Calculated properties

We ran r²SCAN+U shifted to the HSE06 gap on Cd2NiTeO6 (P2_1/c) and found that its refractive index at long wavelengths is 2.05, its electronic permittivity is 4.21, its refractive index at 589 nm is 2.10, its birefringence at long wavelengths is 0.011, its birefringence at 589 nm is 0.010 and its Abbe number is 27.
When TlPdH2F8 (P-1) is calculated with r²SCAN+rVV10 shifted to the HSE06 gap, the refractive index at long wavelengths is 1.77, the electronic permittivity is 3.14, the refractive index at 589 nm is 1.86, the birefringence at long wavelengths is 0.331, the birefringence at 589 nm is 0.468 and the onset of direct absorption at 1 per μm is 2.86 eV.
When Ca2NpMoO6 (P2_1/c) is calculated with r²SCAN+U shifted to the HSE06 gap, the refractive index at long wavelengths is 2.36, the electronic permittivity is 5.58, the refractive index at 589 nm is 3.08, the birefringence at long wavelengths is 0.054, the birefringence at 589 nm is 0.136 and the onset of direct absorption at 1 per μm is 1.75 eV.
When Sr2ErGaS5 (Cmc2_1) is calculated with r²SCAN shifted to the HSE06 gap, the refractive index at long wavelengths is 2.26, the electronic permittivity is 5.12, the refractive index at 589 nm is 2.36, the birefringence at long wavelengths is 0.055, the birefringence at 589 nm is 0.069 and the Abbe number is 16.
When Li2Mn(HPO4)(PO4) (P2_1) is calculated with r²SCAN+U shifted to the HSE06 gap, the refractive index at long wavelengths is 1.72, the electronic permittivity is 2.95, the refractive index at 589 nm is 1.76, the birefringence at long wavelengths is 0.066, the birefringence at 589 nm is 0.075 and the Abbe number is 23.
We ran r²SCAN+U+rVV10 shifted to the HSE06 gap on CsCoMnCl6 (C2) and found that its refractive index at long wavelengths is 1.84, its electronic permittivity is 3.38, its refractive index at 589 nm is 2.15, its birefringence at long wavelengths is 0.162, its birefringence at 589 nm is 0.446 and its onset of direct absorption at 1 per μm is 1.67 eV.
We ran r²SCAN shifted to the HSE06 gap + SOC on CaBi2SnO6 (R3) and found that its refractive index at long wavelengths is 2.25, its electronic permittivity is 5.08, its refractive index at 589 nm is 2.36, its birefringence at long wavelengths is 0.056, its birefringence at 589 nm is 0.075 and its Abbe number is 15.
When Ba2YWO6 (P4_2/m) is calculated with r²SCAN+U shifted to the HSE06 gap, the refractive index at long wavelengths is 2.25, the electronic permittivity is 5.05, the refractive index at 589 nm is 1.94, the birefringence at long wavelengths is 0.071, the birefringence at 589 nm is 0.242 and the onset of direct absorption at 1 per μm is 1.56 eV.